DFT results

PdMg₈Si₂ (space group C2/m) / DFT (r2SCAN) / Pd 4d orbital occupancy per atom 9.7 / occupied Pd 4d band centre relative to E_F -3.51 eV / Si 3p orbital occupancy per atom 4.4 / occupied Si 3p band centre relative to E_F -2.96 eV
Mo₃GaS₆ (space group Imm2) / DFT (r2SCAN) / Ga 4s orbital occupancy per atom 1.0 / occupied Ga 4s band center relative to the valence band maximum -8.77 eV / Ga 4p orbital occupancy per atom 1.7 / Mo 4d orbital occupancy per atom 5.1 / occupied Mo 4d band center relative to the valence band maximum -2.80 eV / S 3p orbital occupancy per atom 4.4
VScZnO₄ (space group C2/m) / r2SCAN+U / Zn 3d orbital occupancy per atom 9.9 / occupied Zn 3d band center relative to the valence band maximum -5.98 eV / Sc 3d orbital occupancy per atom 1.2 / occupied Sc 3d band center relative to the valence band maximum -4.52 eV / V 3d orbital occupancy per atom 3.1 / occupied V 3d band center relative to the valence band maximum -2.27 eV
CeCu6O8Br (space group Fm-3m) / DFT (r2SCAN) / O 2p orbital occupancy per atom 5.0 / occupied O 2p band centre relative to E_F -4.13 eV / Br 4p orbital occupancy per atom 5.7 / occupied Br 4p band centre relative to E_F -2.34 eV
SrNbSbO6 (space group P-31c) / DFT (r2SCAN) / Nb 4d orbital occupancy per atom 2.5 / occupied Nb 4d band center relative to the valence band maximum -3.09 eV / Sb 5s orbital occupancy per atom 0.7 / occupied Sb 5s band center relative to the valence band maximum -7.04 eV / Sb 5p orbital occupancy per atom 1.0 / occupied Sb 5p band center relative to the valence band maximum -4.02 eV
Al₅Fe₆Mn (space group Cmmm) / DFT (r2SCAN) / Mn 3d orbital occupancy per atom 5.7 / occupied Mn 3d band centre relative to E_F -2.55 eV / Fe 3d orbital occupancy per atom 6.9 / occupied Fe 3d band centre relative to E_F -2.48 eV / Al 3p orbital occupancy per atom 2.5 / occupied Al 3p band centre relative to E_F -3.94 eV
C14H15NO2 (space group P21) / r2SCAN+rVV10 / N 2p orbital occupancy per atom 3.6 / occupied N 2p band center relative to the valence band maximum -6.31 eV
AgCo₂Sc₈ (space group Imm2) / DFT (r2SCAN) / Sc 3d orbital occupancy per atom 1.9 / occupied Sc 3d band centre relative to E_F -1.20 eV / Co 3d orbital occupancy per atom 7.9 / occupied Co 3d band centre relative to E_F -1.84 eV / Ag 4d orbital occupancy per atom 9.7 / occupied Ag 4d band centre relative to E_F -5.45 eV